DFT results

Fe2TiSn (P4/mmm); r²SCAN; ΔHf -0.1 eV atom⁻¹
YCu6Zn6 (Immm); r²SCAN; ΔHf -0.2 eV atom⁻¹
C4H6EuN3O7 (P3221); r2SCAN+rVV10; ΔHf -1.0 eV atom⁻¹
CaCuIn3 (Pnma); r²SCAN; ΔHf -0.3 eV atom⁻¹
Y4Pt2In5 (P2/m); r²SCAN; ΔHf -0.9 eV atom⁻¹
EuB12H12 (P31c); r²SCAN; ΔHf -0.4 eV atom⁻¹
orthorhombic rubidium molybdate (Pnma); r²SCAN; ΔHf -2.3 eV atom⁻¹ [experimental value: Rb2MoO4 (C2/m): formation enthalpy = -1493.7 kJ/mol]
RhSiTe (P21/c); r²SCAN; ΔHf -0.6 eV atom⁻¹
Ca3Rh4Ge13 (Pm-3n); r²SCAN; ΔHf -0.4 eV atom⁻¹
ScHfCu2 (Fm-3m); r²SCAN; ΔHf -0.2 eV atom⁻¹
LaMgPtAl (C2/m); r²SCAN; ΔHf -0.9 eV atom⁻¹
Mg2Cu6Ga5 (Pm-3); r²SCAN; ΔHf -0.2 eV atom⁻¹
C14H12N2O3 (Cc); r2SCAN+rVV10; ΔHf -0.1 eV atom⁻¹
Ca2La2Rh3 (R-3m); r²SCAN; ΔHf -0.6 eV atom⁻¹
Y2As4O9 (P-1); r²SCAN; ΔHf -2.2 eV atom⁻¹
ZrCu4Ag (F-43m); r²SCAN; ΔHf -0.2 eV atom⁻¹